{"formula": "Hg3CdS4", "sg": "Amm2", "xc": "Stillinger-Weber (force field)", "ΔE relative to the I-42m configuration [meV/atom]": 0.023}
{"formula": "ZnCdMg2S4", "sg": "P3m1", "case": "+2.4% biaxial strain in the (0001) plane, other dimensions held", "xc": "DFT (PBEsol)", "calculated band gap [eV]": 1.79}
{"formula": "TaBa3O6", "sg": "C2/m", "xc": "DFT (r2SCAN)", "volume per atom [Å3/atom]": 17.5}
{"formula": "YSi3", "sg": "Cmcm", "case": "at 2 GPa", "xc": "HISS", "calculated band gap [eV]": 0.00}
{"formula": "PuNaCO5", "sg": "P63/mmc", "xc": "hybrid DFT (HSE06)", "net magnetic moment μ [Bohr magnetons per atom]": 0.38}
{"formula": "TaZrScO6", "sg": "P42nm", "case": "+2.25% shear strain between [001] and [110]", "xc": "hybrid DFT (HSE06)", "calculated minimum direct energy gap [eV]": 5.035}
{"formula": "SnNi12Si3", "sg": "P4/mmm", "xc": "DFT (PBEsol)", "volume per atom [Å3/atom]": 10.9}
{"formula": "SiF4 (silicon(IV) fluoride)", "sg": "I-43m", "xc": "r2SCAN+D3(BJ)", "calculated minimum direct energy gap [eV]": 9.621}
{"formula": "FeMn5", "sg": "P4/mmm", "case": "on the lattice of FeNi5", "xc": "hybrid DFT (HSE06)", "remark": "doubtful: the cells may be in different spin or electronic states, so their differences needn't come from the stated change", "density of states N(E) averaged over approximately E_F ± 0.2 eV [states/eV per atom]": 0.505, "spin polarization around the Fermi energy [%]": -3.98, "maximum local spin moment [Bohr magnetons]": 3.411}
{"formula": "Al2Ag2S3Te", "sg": "C2", "case": "+1.6% uniaxial strain along [001], other dimensions held", "xc": "PBE0", "calculated band gap [eV]": 3.25}
{"formula": "Sr2GeF8", "sg": "C2/m", "xc": "evGW0@r2SCAN", "calculated band gap [eV]": 10.37}
{"formula": "GeSb6S10", "sg": "R-3m", "case": "-3% biaxial strain in the (0001) plane", "xc": "r2SCAN+rVV10", "volume per atom [Å3/atom]": 23.0}
{"formula": "PrTiGe", "sg": "P4/nmm", "case": "+2.4% biaxial strain in the (100) plane, other dimensions held", "xc": "DFT (PBEsol)", "remark": "doubtful: the cells may be in different spin or electronic states, so their differences needn't come from the stated change", "density of states N(E) averaged over approximately E_F ± 0.2 eV [states/eV per atom]": 3.188, "spin polarization around the Fermi energy [%]": 63.05, "strain energy per atom [meV/atom]": 4.775}
{"formula": "Si2CGe", "sg": "Cmm2", "xc": "DFT (r2SCAN)", "volume per atom [Å3/atom]": 15.0}
{"formula": "TlHg2CsTe4", "sg": "I222", "xc": "DFT (PBEsol)", "hole conductivity effective mass (directional harmonic mean) [mₑ]": 0.595, "Voigt–Reuss–Hill shear modulus [GPa]": 6.26, "Hill-averaged Young's modulus [GPa]": 16.22, "Poisson's ratio (Hill)": 0.296, "longitudinal sound speed in the polycrystalline material [km/s]": 1.804}
{"formula": "L12 Cu3Pd", "case": "+1.5% uniaxial strain along [110], other dimensions held", "xc": "OFR2", "strain energy per atom [meV/atom]": 2.091, "uniaxial stress (+ tensile, − compressive) [GPa]": 3.829}